Simulation summary

## the reaction BH* → B* + H* on Rh(111) precovered with 13.9 F per nm², 1.01 nm² cell
rev-vdW-DF2 results
remark: this method missed its lab check on clean surfaces' barriers; an adsorbed state may be short-lived; only an estimate, as no saddle converged
activation barrier from the adsorbed reactant: 1.98 eV

## the gas-phase dissociative electron attachment e⁻ + GeOF → GeF⁻ + O
r2SCAN-D4//ωB97X-D3(BJ) results
remark: not checked against measurements
thermochemical threshold energy at 0 K: 3.15 eV

## 4H-SiC (P63mc) with Sn on 2.08% of the C sites (1.0×10²¹ cm⁻³), periodic array of neutral dopants, site beside 4 Si (hexagonal), at the undoped r2SCAN lattice, site symmetry 3m, no spin-orbit coupling
r²SCAN results
remark: not checked against measurements; another form is close in energy, and other methods may prefer it
band velocity relative to the undoped band's (corrected for the array's band folding, conduction band, at the level that one electron per dopant would reach): 0.96
spectral weight kept by the unfolded band (conduction band, at the level that one electron per dopant would reach): 93 %
share of the band on Sn (conduction band, at the level that one electron per dopant would reach): 3.9 %
share of the band on the replaced atom before doping (conduction band, at the level that one electron per dopant would reach): 0.4 %

## amorphous SiO2 dried to 1.4 free OH per nm², with strained Si atoms exposed, reaction [C6H5N]H* + MoO2Cl2 → [C6H5N]MoO2Cl* + HCl at a full inhibitor layer of aniline (bound by aniline → C6H6N* + H*; 1.4 per nm²), less one molecule per cell,, 1.45 nm² cell
HSE06-D3(BJ)//r2SCAN+rVV10 results
remark: not checked against measurements; one patch of a glass that a learned potential made; the slab has a lower form
transition-state energy (relative to the separated reactants): 0.52 eV
reaction energy (from the separated reactants to the adsorbed products): -0.14 eV
reaction energy (from the separated reactants to the separated products): 0.32 eV

## Ir(111) slab with a p(2×2) array of O adatoms in threefold fcc positions (¼ monolayer), Al atom (in C4H10AlO; bonded to O and C, and to O and Ir of the surface) of reacted AlMe2(OiPr) (split into C4H10AlO (on Ir and O) and CH3 (on O)), coverage 0.98 per nm²
PBEsol ΔSCF on r2SCAN+rVV10 geometries results
remark: not checked against measurements; other products may be lower
core-level Al 2p3/2 binding-energy shift (relative to Al bonded to O and 2 C in gaseous AlMe2(OiPr), after adding the adsorbate-free surface's work function): -1.19 eV

## AlSb (aluminium antimonide) (space group F-43m, No. 216), boron replacing antimony (B_Sb)
HSE06 + a hydrogenic model with r2SCAN's band mass results
remark: spin-orbit coupling matters here, and is left out
transition level above valence band (0/-1): 0.06 eV
transition level below conduction band (0/-1): 1.70 eV
transition level above valence band (-1/-2): 0.22 eV
transition level below conduction band (-1/-2): 1.54 eV

## HfF4(100), reaction HfCl2* + F* + HCl(g) → HfCl3* + HF(g) at a top Hf atom (originally bonded to 6 F), 1.52 nm² cell
RPBE//r2SCAN+rVV10 results
remark: not checked against measurements; a state may be metastable
reaction energy of the ligand's uptake: 0.80 eV

## N_O in a-InGaZnO4 (cooling rate 3 K/ps), at an O site originally bonded to Ga at 1.84 Å, In at 2.06 Å, In at 2.12 Å
HISS results
remark: a learned potential made the glass; not checked against measurements, and a related check on crystals missed; a single hole may be bound too weakly; one site in one model
effective correlation energy U: 0.65 eV

## amorphous In-Ga-Zn oxide (In:Ga:Zn = 1:2:1), O atom (bonded to 1 In, 1 Ga and 2 Zn at 1.85 to 2.18 Å), defect-free, quenched sample 4
LAK on r2SCAN geometries results
remark: such values missed their lab check; a learned potential made the glass
quadrupole coupling C_Q of ¹⁷O: -1.71 MHz

## a-In–Ga–Zn–O with cation ratio In:Ga:Zn = 5:1:6, O atom (bonded to 1 In, 1 Ga and 1 Zn at 1.84 to 2.05 Å), defect-free, quenched sample 3
r2SCAN with semicore states results
remark: such values missed their lab check; a learned potential made the glass
quadrupole coupling C_Q of ¹⁷O: 4.67 MHz

## Ni substituting for Al at the Σ3 (112)[1-10] symmetric tilt grain boundary in CsCl-type RuAl, 4.59 solute atoms per nm²
r²SCAN results
remark: a lower, rearranged form isn't counted; the solute changed the boundary's structure
shortest Ni-Al distance: 2.47 Å
shortest Ni-Ru distance: 2.57 Å
Bader charge of the Ni solute: -0.30 e
expansion normal to the boundary, relative to the clean one: -0.12 Å

## gas-phase electron-impact dissociative ionization e + Pd(OH)2 → Pd(OH)⁺ + OH + 2e
B2GP-PLYP-D3(BJ)//ωB97X-D3(BJ) results
remark: not checked against measurements
thermochemical threshold energy at 0 K: 11.60 eV

## gas-phase dissociative ionization e⁻ + Hf(CH2SiMe3)Cl3 → HfCl3⁺ + CH2SiMe3 + 2 e⁻
PBE0-D3(BJ)//ωB97X-D3(BJ) results
remark: not checked against measurements
thermochemical threshold energy at 0 K: 11.25 eV

## a-Si2N2O with mixed termination (1.7 NH2 + 3.4 OH + 3.4 NH per nm²), reaction N-H* + BCl3 → N-BCl2* + HCl, 1.18 nm² cell, gas at 10 Pa
transition-state theory on HSE06-D3(BJ)//r2SCAN+rVV10 results
remark: not checked against measurements; its edge-sharing tetrahedra may be unusually reactive; one patch of a glass that a learned potential made; the adsorbed by-product has given its proton to another atom; the slab has a lower form; with estimated vibrations
Arrhenius activation energy of desorption of the gaseous product (250 °C): 0.52 eV
log10 of the rate constant of desorption of the gaseous product in s⁻¹ (250 °C): 10.9

## an isolated pair of neutral Ti and Ag atoms, lowest electronic state found, positive if the Ag end is positive
scalar-relativistic r2SCAN results
dipole moment (2 Å apart): -1.80 D
dipole moment (2.2 Å apart): -1.90 D
dipole moment (2.4 Å apart): -2.05 D

## monoclinic zirconium(IV) oxide (space group P21/c, No. 14), vacant oxygen site adjacent to a hydrogen interstitial defect (Va_O–H_i), charge -2, spin 1/2, on the O site with 4 Zr at a mean 2.21 Å, about C1 symmetry, nucleus: Zr with 6 O at 2.11 to 2.29 Å, with the most spin
DD-PBE0 on HSE06 geometries results
remark: hardly checked against measurements for such a metal; the orbital term is left out, and may be large; the isotropic part lacks core polarization
axial ⁹¹Zr hyperfine coupling b (A∥ = a + 2b): 7.59 MHz

## bare α-Al2O3(0001), surface Al atom (bonded to 3 O, and to O of the adsorbate; 0.3 Å above the adsorbate-free surface's top heavy atom) beside intact adsorbed H2O2, coverage 0.73 per nm²
r2SCAN ΔSCF on r2SCAN+rVV10 geometries results
remark: its calibration, in a metal, may not carry over
core-level Al 2p3/2 binding energy (from the vacuum level of the adsorbate-free surface, calibrated to one measured line): 78.84 eV

## adsorbate-free Si(001)-(2×1) strained biaxially by −3.0% in the surface plane, reaction Si2H6(g) → SiH3* + SiH3* (dissociative adsorption; the two halves go to facing atoms of two dimer rows) at whichever two nearby dimer atoms give the lowest path (bare Si and bare Si), 2.22 nm² cell
r2SCAN+rVV10 results
zero-point correction to the activation barrier (from the adsorbed state): 0.01 eV
zero-point correction to the transition-state energy (relative to the separated reactants): 0.03 eV
zero-point correction to the adsorption energy before reaction: 0.02 eV

## MoCl4 on C2H5-precovered Mo(110) (3.6 C2H5/nm²), 1.12 nm² cell
optB88-vdW//rev-vdW-DF2 results
remark: the same calculation in rev-vdW-DF2 missed its lab check on clean surfaces; it may split as it lands; an adsorbed state may be short-lived
change in adsorption energy from the clean surface (positive if weaker): 1.00 eV

## gaseous BCl(NH2)2, name: diaminochloroborane
binary-encounter-Bethe (BEB) theory on Hartree-Fock orbitals with an ωB97M-V threshold results
remark: not checked against measurements
electron-impact ionization rate coefficient (Maxwellian electrons, kT = 2 eV): 2.1e-16 m³/s
electron-impact ionization rate coefficient (Maxwellian electrons, kT = 3 eV): 1.8e-15 m³/s
electron-impact ionization rate coefficient (Maxwellian electrons, kT = 5 eV): 1.2e-14 m³/s
electron-impact ionization rate coefficient (Maxwellian electrons, kT = 10 eV): 6.5e-14 m³/s

## product complex of the gas-phase reaction Hf(CH3O)3Cp + HOSiH2OSiH2OH → Hf(OSiH2OSiH2OH)(CH3O)3 + CpH, singlet; path: direct proton transfer from the second OH; second reactant: a molecular model of a pair of neighbouring silanols; surface modeled: silica
ωB97X-D3(BJ) results
entropy at 298 K and 1 bar relative to the separated reactants: -197.8 J/(mol K)
Hf-O distance (additional bond between the two reactants): 2.39 Å
Hf-O Mayer bond order (additional bond between the two reactants): 0.27
total Hirshfeld charge on the first reactant's atoms: 0.17 e

## pair of neutral Co and Ta atoms in vacuum, lowest electronic state found, head-on collision, by centre-of-mass energy
scalar-relativistic LDA results
remark: not checked against measurements
distance of closest approach (at 300 eV): 0.838 Å
distance of closest approach (at 1000 eV): 0.638 Å
distance of closest approach (at 3000 eV): 0.4643 Å

## clean (001)-oriented C54 TiSi2 surface, Cl atom (bonded to Ti and Si of the surface) of reacted Si2Cl6 (split into Cl2Si2 (on Si and Ti), 3 × Cl (on Ti) and Cl (on Si and Ti)), coverage 0.64 per nm²
PBEsol ΔSCF on r2SCAN+rVV10 geometries results
remark: not checked against measurements; the thin slab distorts; the surface is metastable, as it has a lower form; other products may be lower
core-level Cl 2p3/2 binding-energy shift (relative to Cl bonded to Si in gaseous Si2Cl6, after adding the adsorbate-free surface's work function): -4.17 eV

## pair of neutral K and Re atoms in vacuum, lowest electronic state found
scalar-relativistic r2SCAN results
energy of the next electron configuration found above the lowest (2 Å apart): 0.12 eV
energy of the next electron configuration found above the lowest (2.2 Å apart): 0.42 eV
energy of the next electron configuration found above the lowest (2.4 Å apart): 0.46 eV
energy of the next electron configuration found above the lowest (2.6 Å apart): 0.31 eV
energy of the next electron configuration found above the lowest (2.8 Å apart): 0.23 eV